Computed values

| formula | case | method | remark | single-atom (Einstein) wavenumber (stiffest axis, with all other atoms held) [cm-1] | single-atom (Einstein) wavenumber (middle axis, with all other atoms held) [cm-1] | single-atom (Einstein) wavenumber (softest axis, with all other atoms held) [cm-1] |
|---|---|---|---|---|---|---|
| gallium mononitride (GaN) | Ge–F defect pair (Ge_Ga–F_i), charge 0, Cs symmetry, atom: the defect's F, with 1 Ge, 2 Ga and 6 N as neighbours | DFT-r2SCAN | further local modes may be missing | 496 | 480 | 422 |